{"formula": "β-Si3N4(0001) with 6.0 F and 6.0 NH per nm²", "case": "etch step (*N)SiF3 + HF(g) → *NH + SiF4(g) (HF breaking the last Si-N back bond; once the site has reacted with 2 HF), 1.50 nm² cell", "xc": "RPBE//r2SCAN+rVV10", "remark": "not checked against measurements", "adsorption energy of the pre-reaction complex (negative if exothermic) [eV]": -0.05, "ΣE(isolated products) − ΣE(isolated reactants) [eV]": -1.35, "energy of reaction from infinitely separated reactants to surface-bound products prior to desorption [eV]": -1.13, "desorption energy of the gas-phase product [eV]": -0.22}
{"formula": "bare anatase TiO2(101)", "case": "reaction N2H4 → NHNH2* + H* (dissociative adsorption), 1.16 nm² cell", "xc": "rev-vdW-DF2//r2SCAN+rVV10", "remark": "not checked against measurements", "energy of adsorption of the unreacted species (exothermic taken as negative) [eV]": -1.31, "reaction energy ΔE_r with respect to the isolated reactants [eV]": -0.44, "reaction energy from the separated reactants to the product, at the best site found [eV]": -0.59}
{"formula": "hydroxylated monoclinic HfO2(-111) with 2.3×10¹⁴ cm⁻² terminal and 2.3×10¹⁴ cm⁻² bridging OH groups", "case": "reaction Ru(dmbd)(CO)3 → Ru(dmbd)(CO)2* + CO (neutral ligand's displacement; dmbd = 2,3-dimethylbutadiene), lateral cell area of 1.31 nm²", "xc": "HSE06-D3(BJ)//r2SCAN+rVV10", "remark": "not checked against measurements", "precursor-state adsorption energy before reaction (negative = bound) [eV]": -1.11, "energy change on going from the separated reactants to the separated products [eV]": 0.13, "overall reaction energy at the best site found, separated reactants to separated products [eV]": 0.07, "E_rxn with the gaseous product still adsorbed, relative to the separated reactants [eV]": -0.04, "product desorption energy [eV]": 0.17}
{"formula": "amorphous form of AlOF", "case": "ligand transfer F* + SiCl3(CH3) → Cl* + SiFCl2(CH3), which hands Cl to a top Al atom (originally bonded to 4 F and 2 O), A = 1.39 nm² per surface cell", "xc": "HSE06-D3(BJ)//r2SCAN+rVV10", "remark": "not checked against measurements; one site of one small amorphous model; the starting site has a lower form", "adsorption energy of the unreacted molecule (negative = exothermic) [eV]": -0.77, "energy change of reaction, separated reactants to products after desorption [eV]": -0.23, "energy change from the separated reactants to the products as adsorbed, desorption not included [eV]": -1.09, "E_des of the gaseous product [eV]": 0.87}
{"formula": "MgCl2(10-14)", "case": "ligand transfer Cl* + Ga(CH3)3 → CH3* + GaCl(CH3)2, which hands CH3 to a top Mg atom (originally bonded to 5 Cl), 1.56 nm² cell", "xc": "HSE06-D3(BJ)//r2SCAN+rVV10", "remark": "not checked against measurements", "adsorption energy of the unreacted molecule (negative = exothermic) [eV]": -0.87, "energy change of reaction, separated reactants to products after desorption [eV]": 1.15}
{"formula": "clean MgO(100) surface", "case": "ligand transfer O* + PCl3 → O-PCl2* + Cl*, which hands Cl to a top Mg atom (originally bonded to 5 O), A = 1.41 nm² per surface cell", "xc": "rev-vdW-DF2//r2SCAN+rVV10", "remark": "not checked against measurements", "adsorption energy of the unreacted molecule (negative = exothermic) [eV]": -1.36, "reaction energy referenced to the separated reactants [eV]": -0.80}
{"formula": "otherwise H-passivated diamond(001)-2×1", "case": "reaction C2H2(g) → C2H2* (addition to dangling bonds; one C atom bonds to the bare site) at a bare C atom, neighbouring C site occupied by H, cell area 1.01 nm²", "xc": "ωB97M-V//r2SCAN+rVV10", "remark": "not checked against measurements", "precursor-state adsorption energy before reaction (negative = bound) [eV]": -0.24, "energy of reaction, from isolated reactants to product [eV]": -1.45}
{"formula": "Si(100)-2×1 surface with one OH and one H per dimer and all OH groups aligned on one side of the row", "case": "reaction O-H* + ZrCp(NMe2)3 → O-Zr(C5H5)(NMe2)2* + HNMe2 (first ligand exchange), lateral cell size 1.18 nm²", "xc": "HSE06-D3(BJ)//r2SCAN+rVV10 with a ωB97M-V cluster correction", "remark": "not checked against measurements", "energy of adsorption of the unreacted species (exothermic taken as negative) [eV]": -1.06, "final-state energy with the by-product desorbed, referenced to the isolated reactants [eV]": -1.69, "net energy change for adsorption plus surface reaction, starting from separated reactants and excluding product desorption [eV]": -1.93, "gaseous product desorption energy [eV]": 0.25}
{"formula": "fluorinated w-ZnO(10-10) bearing 11.9 F per nm²", "case": "etch step *ZnF2 + HCl(g) → *ZnF2-Cl + H (on 1 O), where Cl is shared with Zn (HCl splitting its H-Cl bond), 1.34 nm² slab model", "xc": "RPBE//r2SCAN+rVV10", "remark": "not checked against measurements; the surface is metastable, as it has a lower form", "adsorption energy of the pre-reaction complex (negative if exothermic) [eV]": 0.22, "ΔE_rxn from isolated reactants to product [eV]": -0.47}
{"formula": "amorphous Si2N2O surface with 1.7 NH2/nm², 3.4 OH/nm² and 3.4 NH/nm²", "case": "etch step (*O)2Si(OH)2 + H2O(g) → (*O)Si(OH)3 + *OH (H2O breaking the Si-O back bond, with a neighbouring group of the surface as the proton's relay; once the site has reacted with 1 H2O), surface Si with pre-reaction bonds to O of 1.60, 1.63, 1.63 and 1.63 Å, of which the 1.63 Å one breaks, lateral cell area 1.18 nm²", "xc": "rev-vdW-DF2//r2SCAN+rVV10", "remark": "not checked against measurements; one patch of a glass that a learned potential made; one site of one small amorphous model; the surface is metastable, as it has a lower form", "adsorption energy of the pre-reaction complex (negative if exothermic) [eV]": -0.77, "reaction energy from separated reactants to product at the most favorable site found [eV]": -1.06}
{"formula": "α-cristobalite SiO2(101) with an F coverage of 4.9 nm⁻²", "case": "ligand transfer F* + Al(CH3)2(OCH3) → OCH3* + AlF(CH3)2, which hands OCH3 to a top Si atom (originally bonded to 3 O and 1 F), A = 1.63 nm² per surface cell", "xc": "r2SCAN+rVV10", "remark": "not checked against measurements", "adsorption energy of the unreacted molecule (negative = exothermic) [eV]": -1.28, "energy change of reaction, separated reactants to products after desorption [eV]": -0.32}
{"formula": "Ge(111) with a full layer of H, one on each top Ge atom", "case": "etch step (*Ge)GeH2(OH) + H(g) → *Ge• + GeH3(OH)(g) (H• breaking the last Ge-Ge back bond), A = 1.25 nm² per surface cell", "xc": "HSE06-D3(BJ)//r2SCAN+rVV10", "remark": "not checked against measurements", "adsorption energy of the unreacted molecule (negative = exothermic) [eV]": -0.01, "energy change of reaction, separated reactants to products after desorption [eV]": -0.77, "energy change from the separated reactants to the products as adsorbed, desorption not included [eV]": -1.13, "E_des of the gaseous product [eV]": 0.35}
{"formula": "otherwise clean InAs(001) with the β2(2×4) reconstruction", "case": "reaction AsH2C(CH3)3(g) + Cl* → AsHC(CH3)3* + HCl(g) (exchange with a surface group; the molecule's H atom bonds to the surface group's Cl atom, and the rest of the molecule stays on the surface) at a surface In atom at the trench's edge, neighbouring As site occupied by H, cell area 2.96 nm²", "xc": "RPBE//r2SCAN+rVV10", "remark": "not checked against measurements", "precursor-state adsorption energy before reaction (negative = bound) [eV]": -0.07, "energy change on going from the separated reactants to the separated products [eV]": 1.27, "E_rxn with the gaseous product still adsorbed, relative to the separated reactants [eV]": 1.21, "product desorption energy [eV]": 0.07}
{"formula": "amorphous Ta2O5 with 4.7 OH per nm²", "case": "reaction O-Ta(NtBu)(NEt2)2* + H2O → O-Ta(NtBu)(NEt2)(OH)* + HNEt2 (co-reactant's ligand exchange; following O-H* + Ta(NtBu)(NEt2)3 → O-Ta(NtBu)(NEt2)2* + HNEt2; the grafted Ta is bonded to one O of the surface), 1.27 nm² cell", "xc": "HSE06-D3(BJ)//r2SCAN+rVV10", "remark": "not checked against measurements; one patch of a glass that a learned potential made; the starting surface has a lower form", "precursor-state adsorption energy before reaction (negative = bound) [eV]": -0.71, "energy change on going from the separated reactants to the separated products [eV]": -0.34, "E_rxn with the gaseous product still adsorbed, relative to the separated reactants [eV]": -1.11, "product desorption energy [eV]": 0.77}
{"formula": "fluorinated bixbyite In2O3(111), with 3.4 F per nm²", "case": "ligand transfer F* + SiCl3(CH3) → Cl* + SiFCl2(CH3), which hands Cl to a top In atom (originally bonded to 3 O and 3 F), 1.78 nm² cell", "xc": "RPBE//r2SCAN+rVV10", "remark": "not checked against measurements; the reagent may bind far more strongly at the surface's O", "adsorption energy of the unreacted molecule (negative = exothermic) [eV]": 0.36}
{"formula": "α-AlF3(11-20)", "case": "ligand transfer F* + HI → I* + HF, which hands I to a top Al atom (originally bonded to 5 F), 1.39 nm² cell", "xc": "r2SCAN+rVV10", "remark": "not checked against measurements", "adsorption energy of the unreacted molecule (negative = exothermic) [eV]": -0.62, "energy change of reaction, separated reactants to products after desorption [eV]": 0.36, "energy change from the separated reactants to the products as adsorbed, desorption not included [eV]": -0.74, "E_des of the gaseous product [eV]": 1.09}
{"formula": "GaAs(110) clean surface", "case": "reaction NH3 → NH2* + H* (dissociative adsorption), lateral cell area of 1.35 nm²", "xc": "rev-vdW-DF2//r2SCAN+rVV10", "remark": "not checked against measurements", "precursor-state adsorption energy before reaction (negative = bound) [eV]": -1.14, "energy of reaction, from isolated reactants to product [eV]": 0.37, "reaction energy at the most stable site found, from separated reactants to product [eV]": -0.04}
{"formula": "otherwise H-covered 3C-SiC(001)-2×1", "case": "reaction H(g) + CH3* → CH2* + H2(g) (abstraction by a radical) at a surface Si atom, a neighbouring Si bears H, 1.52 nm² cell", "xc": "RPBE//r2SCAN+rVV10", "remark": "not checked against measurements; the surface has already gained unpaired spins", "precursor-state adsorption energy before reaction (negative = bound) [eV]": -0.51}
{"formula": "uncovered amorphous InGaZnO4 surface", "case": "etch step CHF3(g) → CHF2 (on 1 O) + F (on 1 Ga), with the surface's O-Ga parted (CHF3 breaking its C-F bond), A = 1.16 nm² per surface cell", "xc": "HSE06-D3(BJ)//r2SCAN+rVV10", "remark": "not checked against measurements; one patch of a glass that a learned potential made", "adsorption energy of the unreacted molecule (negative = exothermic) [eV]": -0.62, "reaction energy referenced to the separated reactants [eV]": -1.86}
{"formula": "otherwise bare AlN(10-10)", "case": "reaction SiH4(g) + NH2* → NH(SiH3)* + H2(g) (exchange with a surface group; the two bonds swap partners) at a surface Al atom, neighbouring N site occupied by H, cell area 1.23 nm²", "xc": "RPBE//r2SCAN+rVV10", "remark": "not checked against measurements", "precursor-state adsorption energy before reaction (negative = bound) [eV]": -0.05}
{"formula": "otherwise clean AlSb(110)", "case": "reaction H2(g) + CH3* → H* + CH4(g) (exchange with a surface group; the molecule's H atom bonds to the surface group's C atom, and the rest of the molecule stays on the surface) at a surface Al atom, a neighbouring Sb bears H, 1.61 nm² cell", "xc": "rev-vdW-DF2//r2SCAN+rVV10", "remark": "not checked against measurements", "precursor-state adsorption energy before reaction (negative = bound) [eV]": -0.07, "energy change on going from the separated reactants to the separated products [eV]": 0.09, "overall reaction energy at the best site found, separated reactants to separated products [eV]": -0.17, "E_rxn with the gaseous product still adsorbed, relative to the separated reactants [eV]": -0.09, "product desorption energy [eV]": 0.18}
{"formula": "hydroxylated monoclinic ZrO2(-111) with 2.3 terminal OH, 2.3 bridging OH and 2.3 H2O per nm²", "case": "reaction O-H* + ZrCp(NMe2)3 → O-Zr(C5H5)(NMe2)2* + HNMe2 (first ligand exchange), lateral cell area of 1.33 nm²", "xc": "rev-vdW-DF2//r2SCAN+rVV10", "remark": "not checked against measurements", "precursor-state adsorption energy before reaction (negative = bound) [eV]": -0.89, "energy change on going from the separated reactants to the separated products [eV]": -1.36, "overall reaction energy at the best site found, separated reactants to separated products [eV]": -1.39, "E_rxn with the gaseous product still adsorbed, relative to the separated reactants [eV]": -1.02}
{"formula": "TiN(111), with a full layer of NH in the places of the next N", "case": "reaction N-TiCl3* + N2H4 → N-TiCl2(NHNH2)* + HCl (co-reactant's ligand exchange; following N-H* + TiCl4 → N-TiCl3* + HCl; the grafted Ti is bonded to one N and two NH of the surface), 0.93 nm² cell", "xc": "r2SCAN+rVV10", "remark": "not checked against measurements", "precursor-state adsorption energy before reaction (negative = bound) [eV]": -1.01, "energy change on going from the separated reactants to the separated products [eV]": 0.99, "overall reaction energy at the best site found, separated reactants to separated products [eV]": 0.53, "E_rxn with the gaseous product still adsorbed, relative to the separated reactants [eV]": 0.59, "product desorption energy [eV]": 0.40}
{"formula": "Si0.5Ge0.5(100), with OH on each dimer's Si and H on its Ge, on alternate sides of the row", "case": "etch step (*Ge)(*GeH)(*Si)Si(OH) + HBr(g) → (*Ge)(*Si)SiBr(OH) + *GeH2 (HBr breaking the Si-Ge dimer bond), at the Si that starts bonded to O at 1.66, Si at 2.36, Ge at 2.40 and Ge at 2.46 Å, whose 2.46 Å bond breaks, 1.22 nm² cell", "xc": "rev-vdW-DF2//r2SCAN+rVV10", "remark": "not checked against measurements; one random arrangement of the alloy", "adsorption energy of the pre-reaction complex (negative if exothermic) [eV]": -0.46, "ΔE_rxn from isolated reactants to product [eV]": -1.02}
{"formula": "clean Ta-terminated θ-TaN(0001)", "case": "etch step NF3(g) → 2 F (each on 3 Ta) + NF (on 3 Ta) (NF3 breaking its N-F bond), A = 0.89 nm² per surface cell", "xc": "RPBE//r2SCAN+rVV10", "remark": "not checked against measurements; its electronic state is in doubt; the surface is metastable, as it has a lower form", "adsorption energy of the unreacted molecule (negative = exothermic) [eV]": 0.19, "reaction energy referenced to the separated reactants [eV]": -9.88}
{"formula": "hydroxylated β-Ga2O3(010), with 5.8 terminal OH and 5.8 bridging OH per nm²", "case": "reaction O-SnCl3* + H2O → O-SnCl2(OH)* + HCl (co-reactant's ligand exchange; following O-H* + SnCl4 → O-SnCl3* + HCl; the grafted Sn is bonded to one O and two OH of the surface), 1.37 nm² cell", "xc": "r2SCAN+rVV10", "remark": "not checked against measurements", "precursor-state adsorption energy before reaction (negative = bound) [eV]": -0.93, "energy change on going from the separated reactants to the separated products [eV]": 0.56, "overall reaction energy at the best site found, separated reactants to separated products [eV]": 0.32}